{"compound": "BaNa2GeSSe3", "space_group": "Cm", "system": "+1% biaxial strain in the (001) plane", "method": "HSE", "longest center-to-vertex distance in the Se coordination polyhedron [Å]": 2.369, "ε⊥ (normal to the (001) plane) [%]": -0.865}
{"compound": "SnGe3S2TeSe", "space_group": "Cm, No. 8", "system": "at 1.5 GPa", "method": "GGA-PBEsol", "longest center-to-vertex distance in the Se coordination polyhedron [Å]": 2.955, "volumetric strain [%]": -2.915}
{"compound": "Cd6SnS3Se4", "space_group": "Cm", "system": "-1% biaxial strain in the (001) plane", "method": "r²SCAN", "longest center-to-vertex distance in the Se coordination polyhedron [Å]": 2.949, "ε⊥ (normal to the (001) plane) [%]": 0.908}
{"compound": "FeSeO", "space_group": "P21/c", "system": "-2.4% biaxial strain in the (100) plane", "method": "HSE", "longest center-to-vertex distance in the Se coordination polyhedron [Å]": 2.378, "ε⊥ (normal to the (100) plane) [%]": 1.062}
{"compound": "indium selenide In2Se", "space_group": "C2/m, No. 12", "system": "(100)-plane biaxial strain: -1.2%", "method": "GGA-PBEsol", "longest center-to-vertex distance in the Se coordination polyhedron [Å]": 2.891, "ε⊥ (normal to the (100) plane) [%]": 1.882}
{"compound": "CaGa2Se2Te2", "space_group": "Cccm", "method": "HSE", "longest center-to-vertex distance in the Se coordination polyhedron [Å]": 2.452}
{"compound": "lead cadmium zinc selenide PbCd2ZnSe4", "space_group": "Cm, No. 8", "system": "(010)-plane biaxial strain: +1.6%", "method": "HSE", "longest center-to-vertex distance in the Se coordination polyhedron [Å]": 2.863, "ε⊥ (normal to the (010) plane) [%]": -1.499}
{"compound": "RuAsSe", "space_group": "P2_1, No. 4", "system": "(001)-plane biaxial strain: +1%", "method": "HSE", "longest center-to-vertex distance in the Se coordination polyhedron [Å]": 2.565, "ε⊥ (normal to the (001) plane) [%]": -0.481}
{"compound": "zirconium tin platinum selenide ZrSn2PtSe8", "space_group": "P2/m, No. 10", "system": "at 3 GPa", "method": "HSE06+D3", "longest center-to-vertex distance in the Se coordination polyhedron [Å]": 2.689, "volumetric strain [%]": -9.492}
{"compound": "yttrium gallium selenide Y3GaSe2", "space_group": "Immm, No. 71", "method": "r²SCAN", "longest center-to-vertex distance in the Se coordination polyhedron [Å]": 2.936}
{"compound": "α-SnSe", "system": "-1.5% axial strain in the [001] direction", "method": "r2SCAN+rVV10", "longest center-to-vertex distance in the Se coordination polyhedron [Å]": 2.783, "average strain perpendicular to the loading direction [%]": 0.446}
{"compound": "In2Ga4Te5Se", "space_group": "Cm, No. 8", "system": "(010)-plane biaxial strain: -1.5%", "method": "HSE06+D3", "longest center-to-vertex distance in the Se coordination polyhedron [Å]": 2.657, "ε⊥ (normal to the (010) plane) [%]": 0.644}
{"compound": "Zr3SnSe6Te2", "space_group": "P1, No. 1", "system": "at 1 GPa", "method": "r2SCAN+D3(BJ)", "longest center-to-vertex distance in the Se coordination polyhedron [Å]": 2.848, "volumetric strain [%]": -3.391}
{"compound": "Mg3TeSe2", "space_group": "Immm, No. 71", "system": "(010)-plane biaxial strain: -2%", "method": "HSE", "longest center-to-vertex distance in the Se coordination polyhedron [Å]": 2.859, "ε⊥ (normal to the (010) plane) [%]": 1.242}
{"compound": "Ge4Se3Te", "space_group": "Pm, No. 6", "system": "+0.8% axial strain in the [010] direction", "method": "r2SCAN+rVV10", "longest center-to-vertex distance in the Se coordination polyhedron [Å]": 2.592, "average strain perpendicular to the loading direction [%]": -0.418}
{"compound": "hafnium lead selenide Hf5PbSe8", "space_group": "C2/m, No. 12", "system": "(100)-plane biaxial strain: +1%", "method": "r2SCAN+rVV10", "longest center-to-vertex distance in the Se coordination polyhedron [Å]": 3.091, "ε⊥ (normal to the (100) plane) [%]": -0.758}
{"compound": "Zr4PSe5", "space_group": "C2/m, No. 12", "system": "(001)-plane biaxial strain: +1.6%", "method": "r²SCAN", "longest center-to-vertex distance in the Se coordination polyhedron [Å]": 2.832, "ε⊥ (normal to the (001) plane) [%]": -0.934}
{"compound": "strontium calcium selenide Sr2CaSe3", "space_group": "Cmcm, No. 63", "method": "HSE", "longest center-to-vertex distance in the Se coordination polyhedron [Å]": 3.151}
{"compound": "tantalum selenide Ta2Se3", "space_group": "P2_1/m, No. 11", "system": "(100)-plane biaxial strain: +1.5%", "method": "r²SCAN", "longest center-to-vertex distance in the Se coordination polyhedron [Å]": 3.142, "ε⊥ (normal to the (100) plane) [%]": -0.782}
{"compound": "BiSbTe2Se2", "space_group": "Cm, No. 8", "method": "GGA-PBEsol", "remark": "doubtful: the cell's symmetry or starting geometry may have kept it from a lower structure", "longest center-to-vertex distance in the Se coordination polyhedron [Å]": 2.947}
{"compound": "VReSe3Te", "space_group": "Pm", "system": "-2% biaxial strain in the (001) plane", "method": "r2SCAN+D3(BJ)", "longest center-to-vertex distance in the Se coordination polyhedron [Å]": 2.595, "ε⊥ (normal to the (001) plane) [%]": 2.501}
{"compound": "francium cesium gold selenide FrCsAu6Se4", "space_group": "C2/m, No. 12", "system": "(010)-plane biaxial strain: +0.8%", "method": "HSE", "longest center-to-vertex distance in the Se coordination polyhedron [Å]": 2.447, "ε⊥ (normal to the (010) plane) [%]": -1.123}
{"compound": "Ga4S4SeTe", "space_group": "C2/m, No. 12", "system": "at 3 GPa", "method": "GGA-PBEsol", "longest center-to-vertex distance in the Se coordination polyhedron [Å]": 2.986, "volumetric strain [%]": -4.271}
{"compound": "W2Re3S6Se4", "space_group": "Cm, No. 8", "system": "at 4 GPa", "method": "r2SCAN+D3(BJ)", "longest center-to-vertex distance in the Se coordination polyhedron [Å]": 2.579, "volumetric strain [%]": -6.464}
{"compound": "MgIn2Se2Te2", "space_group": "C2, No. 5", "system": "(001)-plane biaxial strain: -2.4%", "method": "HSE", "longest center-to-vertex distance in the Se coordination polyhedron [Å]": 2.610, "ε⊥ (normal to the (001) plane) [%]": 1.768}
{"compound": "niobium selenide Nb2Se3", "space_group": "P2_1/m, No. 11", "system": "(100)-plane biaxial strain: +3.6%", "method": "r²SCAN", "longest center-to-vertex distance in the Se coordination polyhedron [Å]": 3.150, "ε⊥ (normal to the (100) plane) [%]": -2.045}
{"compound": "SiSe2", "space_group": "P2_1/c, No. 14", "system": "-2% axial strain in the [010] direction", "method": "HSE", "longest center-to-vertex distance in the Se coordination polyhedron [Å]": 2.298, "average strain perpendicular to the loading direction [%]": 0.905}
{"compound": "SbSeI", "space_group": "Pnma, No. 62", "system": "(001)-plane biaxial strain: +0.75%", "method": "r2SCAN+D3(BJ)", "longest center-to-vertex distance in the Se coordination polyhedron [Å]": 2.812, "ε⊥ (normal to the (001) plane) [%]": -0.660}
{"compound": "C2N2Se", "space_group": "Cmce, No. 64", "system": "at 4 GPa", "method": "r2SCAN+D3(BJ)", "longest center-to-vertex distance in the Se coordination polyhedron [Å]": 1.845, "volumetric strain [%]": -19.03}
{"compound": "Zn7S3Se4", "space_group": "Imm2", "system": "+0.5% biaxial strain in the (001) plane", "method": "r²SCAN", "longest center-to-vertex distance in the Se coordination polyhedron [Å]": 2.455, "ε⊥ (normal to the (001) plane) [%]": -0.602}
{"compound": "Pb6S5Se", "space_group": "C2/m, No. 12", "system": "+1.6% axial strain in the [100] direction", "method": "HSE", "longest center-to-vertex distance in the Se coordination polyhedron [Å]": 3.071, "average strain perpendicular to the loading direction [%]": -0.474}
{"compound": "NiSbSe4", "space_group": "C2/m, No. 12", "system": "at 0.5 GPa", "method": "r2SCAN+rVV10", "longest center-to-vertex distance in the Se coordination polyhedron [Å]": 2.444, "volumetric strain [%]": -1.346}